First-principles data

formula; space group; case; theory; remark; result
bare Co(0001) substrate; -; ordered monolayer of the phosphonic acid C4H11O3P (R-PO(OH)2 → RPO3H* + ½ H2, R = butyl), 4.76 molecules per nm², 1 per cell; r²SCAN+rVV10 on rev-vdW-DF2 geometries; not checked against measurements; "ΔE_rxn per molecule (vs uncoated surface + gas, negative if favourable) -2.15 eV; work function Φ of the uncoated substrate 5.11 eV"
4H-SiC; P63mc; Ba at the Si position (Ba_Si), on the 2a site with 4 C neighbours at a mean 1.88 Å; r²SCAN; -; "net atomic charge of Ba from Bader analysis, defect charge state +1 1.29 e; net atomic charge of Ba from Bader analysis, defect charge state 0 1.24 e; net atomic charge of Ba from Bader analysis, defect charge state -1 1.19 e; net atomic charge of Ba from Bader analysis, defect charge state -2 1.16 e"
HF on m-HfO2(-111) bearing 2.3 singly coordinated OH, 2.3 bridging OH and 2.3 molecular H2O per nm²; -; coverage 0.76 per nm², intact; rev-vdW-DF2//r²SCAN+rVV10; "not checked against measurements; at best metastable, as a reacted form is lower in r2SCAN+rVV10"; adsorption energy, defined as E(adsorbate/surface) − E(surface) − E(free adsorbate) -0.77 eV
CHNC adsorbate on Ir(111); -; -; rev-vdW-DF2; this method missed its lab check; ΔE_f (vs. CH4(g), NH3(g), H2(g)) 3.43 eV
the gas-phase dissociative ionization e⁻ + CF3Cl → CF2Cl⁺ + F + 2 e⁻; -; -; CCSD(T)//ωB97X-D3(BJ); -; E_th (thermochemical, 0 K) 13.75 eV
amorphous In-Ga-Zn-O (In:Ga:Zn = 1:3:6); -; "O atom (neighbours Ga at 1.87 Å (which has 5 O), Zn at 1.94 Å (4 O), Zn at 2.02 Å (5 O), Zn at 2.33 Å (5 O); 2.52 Å from the defect) at interstitial H (charge 0; as H on metal; nearest metals Zn at 1.8 Å, Zn at 1.8 Å, Zn at 2.1 Å, Zn at 2.4 Å and Ga at 3.0 Å)"; LAK on r²SCAN geometries; "a learned potential made the glass; the structure isn't a minimum in HSE06; this form is never the stable one in HSE06"; "s-projected atomic spin population (PAW sphere) 0.002 electrons; p component of the local spin magnetization in the PAW sphere 0.087 electrons"
Ni-atom interstitial in amorphous SiCN:H film material with hydrogen concentration of 39 at.%; -; Fermi level at mid-gap; r²SCAN; "not checked against measurements; the glass is a bond-switching model"; preferred charge state 0.00 e
amorphous In-Ga-Zn-O (In:Ga:Zn = 4:1:1); -; "O atom (bonded to 2 In and 2 Ga; 3.35 Å from the defect) at an O vacancy (charge +2; the missing O was bonded to 2 In and 2 Ga; nearest metals Ga at 2.2 Å, In at 2.3 Å, In at 2.5 Å, Ga at 2.8 Å and Zn at 3.3 Å)"; HSE06 on r²SCAN geometries; "such values missed their lab check; a learned potential made the glass; includes a lasting rearrangement of the glass"; ¹⁷O quadrupolar coupling constant C_Q 3.94 MHz